First-principles data

formula & space group & system & method & principal ¹³C hyperfine coupling constant of smallest magnitude [MHz] & intermediate-magnitude principal value of the ¹³C hyperfine tensor [MHz] & largest-magnitude principal value of the ¹³C hyperfine tensor [MHz] & core spin-polarisation contribution to the ¹³C Fermi contact term [MHz] \\
\hline
4H-SiC & P63mc & S on C's site next to interstitial C, 4H polytype, charge +1, spin 1/2, on the hexagonal site of C, about C1 symmetry, nucleus: C with 4 Si at 1.86 to 1.89 Å, 2.69 Å from the atom with the most spin & HSE06 & 22.6 & 22.9 & 31.6 & -2.27 \\